* BaRaCaSeO6 (F-43m): r2SCAN+D3(BJ) ΔH$_{f}$ -2.40 eV atom⁻¹
* CaOsPtSi$_{2}$ (I$\bar{4}$m2, tetragonal): r2SCAN meta-GGA volume per atom 16.9 Å³ per atom
* Mo$_{3}$TiC$_{2}$Ge$_{2}$ (P3m1, trigonal): PET-OMat-S (machine-learned potential) (remark: without LO-TO splitting) highest Γ-point phonon frequency 606 cm-1
* ZrTi3N4 (Pmmm): PBEsol+SOC electronic DOS in a window of about ±0.2 eV centered on the Fermi energy 0.397 states/eV per atom
* TiFeB$_{2}$ (Amm2, orthorhombic): SCAN net magnetization 0.49 Bohr magnetons per atom
* CrNi$_{5}$ (P$\bar{6}$2m, hexagonal): r2SCAN meta-GGA volume per atom 10.9 Å³ per atom
* Tl$_{3}$In$_{2}$Cl$_{2}$Br$_{3}$ (Cm, monoclinic): r2SCAN meta-GGA (remark: doubtful) hole effective mass (harmonic mean over directions) 0.439 m_0
* Sb$_{4}$BNAs$_{4}$ (I$\bar{4}$, tetragonal): r2SCAN+rVV10 (remark: doubtful: it includes the strain energy of another functional's geometry) ΔH$_{f}$ 0.25 eV atom⁻¹
* YSc$_{3}$In$_{2}$N$_{6}$ (P3m1, trigonal), +4.5% biaxial strain in the (10-10) plane: r2SCAN+D3(BJ)-ATM+SOC ΔE vs. the undeformed cell 58.66 meV atom⁻¹, ⟨σ$_{∥}$⟩ (tension positive) 15.62 GPa
* HfAlC2 (P4/mmm): PET-MAD-S 1.6 (machine-learned potential) ΔH$_{f}$ -0.27 eV atom⁻¹
* SnSi$_{3}$ (R3m, rhombohedral), +1.6% biaxial strain in the (0001) plane: r2SCAN meta-GGA volume per atom 24.1 Å³ per atom
* LaTeF (P4/nmm, tetragonal): DFT (PBEsol) B$_{0}$ 76 GPa
* Ta$_{2}$WMoN$_{4}$ (Pmm2, orthorhombic): DFT (PBEsol) ΔH$_{f}$ -0.86 eV atom⁻¹
* Ba$_{2}$NbO$_{4}$ (I4/mmm, tetragonal): HSE06 hybrid DFT computed bandgap energy 0.00 eV
* Ga$_{3}$Al$_{2}$PAs$_{4}$ (R3m, rhombohedral): r2SCAN meta-GGA (remark: without LO-TO splitting) highest Γ-point phonon frequency 386 cm-1
* BaSr2Y (P4/mmm): DFT (PBEsol) (remark: doubtful) room-temperature resistivity 104.7 uOhm cm